crystal & space group & system & functional & result \\
\hline
B₆Co₂₁Ge₂ (1 1 1) & Fm-3m, No. 225 & - & BEEF-vdW, on RPBE's structures & adsorption energy of H by BEEF-vdW -0.39 eV; adsorption energy of S by BEEF-vdW -2.02 eV; adsorption energy of H less that of S by BEEF-vdW 1.63 eV \\
Tm5MgIn3 & P63/mcm & (11-22) surface & DFT-r2SCAN & surface energy 1.19 J/m² \\